Calculated properties

compound & symmetry & theory & result \\
\hline
K$_{4}$SrSi$_{3}$O$_{9}$ & Ama2 & r2SCAN meta-GGA & slope of E$_{g}$ versus pressure 90.6 meV/GPa; calculated band gap volume deformation potential -5.89 eV; calculated logarithmic volume derivative of the minimum direct bandgap -5.98 eV; modulus of hydrostatic compression 65.0 GPa \\
TiVMn & Imma & r2SCAN meta-GGA & Ti local moment -0.64 μB; V local moment -1.06 μB; Mn local moment 2.42 μB \\
SrMoO$_{3}$ & P2$_{1}$/m & r2SCAN+U & first-neighbor distance r(Mo–O) 1.98 Å; first-neighbor distance r(Sr–O) 2.53 Å \\
C10H18Cu2N4O10 & P-1 & r2SCAN+rVV10 & hole effective mass at 17° from [10$\bar{1}$] 4.0 mₑ; hole effective mass at 15° from [101] 17 mₑ \\